DFT results

HfO₆Pb₂Sn in No. 123; DFT-PBE; theoretical Eg^dir 2.193 eV
C₃HfMoTa in No. 164, -2.25% uniaxial strain along [11-20], other dimensions held; DFT-PBEsol; electronic DOS in a window of about ±0.4 eV centered on the Fermi energy 0.336 states/eV per atom; energy difference ΔE with respect to the unstrained lattice 11.39 meV atom⁻¹; applied uniaxial stress (σ > 0 for tension) -13.99 GPa